Computed values

According to SevenNet-0 (machine-learned potential), Sn substituting for Ga in InGaAl2N4 (Pm) (1 in 4) has a substitution energy E$_{sub}$ of 1.31 eV.
According to DFT (LDA), Se substituting for Cl ($\mathrm{Se_{Cl}}$) in tetragonal YOCl (P4/nmm) (under -1.5% of biaxial strain in the (001) plane, 1 in 8) (remark: doubtful: it includes the strain energy of another functional's geometry) has a substitution energy E$_{sub}$ of 3.53 eV.
According to PET-OMat-S (machine-learned potential), Hf substituting for Bi ($\mathrm{Hf_{Bi}}$) (site 2 of 3) in rhombohedral Bi$_{3}$SbTe$_{6}$ (R3m) (1 in 12) (remark: doubtful: it includes the strain energy of another functional's geometry) has a substitution energy E$_{sub}$ of -1.35 eV.
According to MACE-MPA-0 (machine-learned potential), Si substituting for N ($\mathrm{Si_{N}}$) (next to 3 Al and 3 Y) in rhombohedral Y$_{2}$ScAlN$_{4}$ (R-3m) (1 in 16) has a substitution energy E$_{sub}$ of 3.17 eV.
According to TPSS, In substituting for Mg in wurtzite MgO (P63mc) (1 in 18) (remark: doubtful: it includes the strain energy of another functional's geometry) has a substitution energy E$_{sub}$ of 4.08 eV.
According to r2SCAN+D3(BJ), As substituting for Se ($\mathrm{As_{Se}}$) in hexagonal WMoS$_{2}$Se$_{2}$ (P-6m2) (1 in 8) has a substitution energy E$_{sub}$ of 1.70 eV.
According to rev-vdW-DF2, Cu substituting for Ni ($\mathrm{Cu_{Ni}}$) (next to 4 Pt and 6 Si) in monoclinic Pt$_{4}$Ni$_{4}$Ge$_{3}$Si$_{5}$ (Pm) (1 in 8) (remark: doubtful: it includes the strain energy of another functional's geometry) has a substitution energy E$_{sub}$ of 1.17 eV.
According to PBE+D3(BJ), Na substituting for Mg ($\mathrm{Na_{Mg}}$) in tetragonal MgCd$_{2}$ZnSe$_{4}$ (I-4) (1 in 4) (remark: doubtful: it includes the strain energy of another functional's geometry) has a substitution energy E$_{sub}$ of 1.89 eV.
At the PBE+D3(BJ) level, Bi substituting for Ti in 1T-TiSe2 (P-3m1) (1 in 9) shows a substitution energy E$_{sub}$ of 3.63 eV.
According to DFT-PBEsol, Pb substituting for Ta ($\mathrm{Pb_{Ta}}$) in tetragonal ordered Nb$_{0.5}$Ta$_{0.5}$C (P4/mmm) (1 in 8) (remark: doubtful: it includes the strain energy of another functional's geometry) has a substitution energy E$_{sub}$ of 8.17 eV.
According to DFT (LDA), Mg substituting for Ga ($\mathrm{Mg_{Ga}}$) in tetragonal ordered Ga$_{0.5}$Al$_{0.5}$P (P-4m2) (1 in 8) (remark: doubtful) has a substitution energy E$_{sub}$ of 0.91 eV.
According to DFT-PBEsol, P substituting for Te ($\mathrm{P_{Te}}$) in trigonal ordered ZnSe$_{0.5}$Te$_{0.5}$ (P3m1) (1 in 9) has a substitution energy E$_{sub}$ of 0.77 eV.
At the PW91 level, Rh substituting for Ir ($\mathrm{Rh_{Ir}}$) in rutile-type IrO$_{2}$ (1 in 8) (remark: doubtful: it includes the strain energy of another functional's geometry) shows a substitution energy E$_{sub}$ of -0.19 eV.
At the DFT-r2SCAN level, Sn substituting for vanadium ($\mathrm{Sn_{V}}$) (site 3 of 3) in monoclinic Bi$_{3}$V$_{3}$N$_{8}$ (Pm) (1 in 6) shows a substitution energy E$_{sub}$ of 4.26 eV.
At the SevenNet-0+D3(BJ) (machine-learned potential) level, Ge substituting for P ($\mathrm{Ge_{P}}$) in orthorhombic In$_{3}$PAs$_{2}$ (Pmm2) (1 in 4) shows a substitution energy E$_{sub}$ of 0.67 eV.
At the DFT-PBE level, Bi substituting for Pb in PbGeSTe (R3m) (1 in 7) (remark: doubtful: it includes the strain energy of another functional's geometry) shows a substitution energy E$_{sub}$ of 1.17 eV.
According to DFT-PBE, Te substituting for Se ($\mathrm{Te_{Se}}$) in orthorhombic ZrSSe (Imma) (1 in 8) has a substitution energy E$_{sub}$ of 0.79 eV.
According to MACE-MPA-0 (machine-learned potential), Sn substituting for Sb ($\mathrm{Sn_{Sb}}$) in tetragonal Cu$_{3}$SbSe$_{4}$ (I-42m) (1 in 4) has a substitution energy E$_{sub}$ of -0.83 eV.
According to DFT-PBEsol, Se substituting for N ($\mathrm{Se_{N}}$) (site 3 of 6) in trigonal In$_{2}$Ga$_{3}$AlN$_{6}$ (P3m1) (1 in 24) (remark: doubtful) has a substitution energy E$_{sub}$ of 1.78 eV.
At the DFT-PBEsol level, Ca substituting for Ba ($\mathrm{Ca_{Ba}}$) in trigonal BaSrPt$_{2}$As$_{2}$ (P-3m1) (1 in 4) shows a substitution energy E$_{sub}$ of 0.17 eV.
At the DFT-r2SCAN level, V substituting for Hf in HfTiS4 (Cmmm) (1 in 4) (remark: doubtful) shows a substitution energy E$_{sub}$ of 2.83 eV.
According to DFT-PBEsol, Cu substituting for Ag ($\mathrm{Cu_{Ag}}$) (site 4 of 4) in monoclinic Ag$_{9}$In$_{2}$Sn (P2/m) (1 in 18) has a substitution energy E$_{sub}$ of 0.34 eV.
According to DFT-r2SCAN, Cd substituting for Al ($\mathrm{Cd_{Al}}$) (next to 6 Al and 6 Nb) in hexagonal TiNbAlC (P-6m2) (1 in 8) has a substitution energy E$_{sub}$ of 1.15 eV.
At the SevenNet-l3i5 (machine-learned potential) level, C substituting for N ($\mathrm{C_{N}}$) (site 1 of 3) in trigonal Al$_{2}$NP (P3m1) (1 in 9) shows a substitution energy E$_{sub}$ of 2.38 eV.
According to revTPSS, Bi substituting for Ge ($\mathrm{Bi_{Ge}}$) in tetragonal WGe$_{2}$ (I4/mmm) (1 in 18) (remark: doubtful: it includes the strain energy of another functional's geometry) has a substitution energy E$_{sub}$ of 2.68 eV.
At the PET-MAD-S 1.6 (machine-learned potential) level, Bi substituting for S (site 1 of 3) in In4SeS3 (Pm) (1 in 12) (remark: doubtful: it relaxed to a cell whose proportions differ from the given one's by over 8%) shows a substitution energy E$_{sub}$ of 2.41 eV.
At the PET-OMat-S+D3(BJ) (machine-learned potential) level, Zn substituting for Sb ($\mathrm{Zn_{Sb}}$) (site 1 of 3) in monoclinic BiSb$_{3}$Se$_{3}$Te$_{3}$ (Cm) (1 in 9) shows a substitution energy E$_{sub}$ of 0.19 eV.
At the DFT-PBE level, Ca substituting for Sc ($\mathrm{Ca_{Sc}}$) in half-Heusler ScPtSb (F-43m) (1 in 16) (remark: doubtful: it includes the strain energy of another functional's geometry) shows a substitution energy E$_{sub}$ of 0.62 eV.
According to DFT-PBE, C substituting for N ($\mathrm{C_{N}}$) in rhombohedral ordered Sc$_{0.5}$Al$_{0.5}$N (R-3m) (1 in 14) has a substitution energy E$_{sub}$ of 3.84 eV.
According to PET-OMat-S (machine-learned potential), P substituting for Se (next to 3 Ti) in TiMoS2Se2 (P3m1) (1 in 8) (remark: doubtful: it includes the strain energy of another functional's geometry) has a substitution energy E$_{sub}$ of 1.74 eV.
At the DFT-PBE level, Cd substituting for In (site 2 of 5) in In5AlP6 (Pm) (1 in 10) shows a substitution energy E$_{sub}$ of 0.97 eV.
According to PET-OMat-S (machine-learned potential), Se substituting for As ($\mathrm{Se_{As}}$) in orthorhombic InGaPAs (I2$_{1}$2$_{1}$2$_{1}$) (1 in 8) has a substitution energy E$_{sub}$ of -0.30 eV.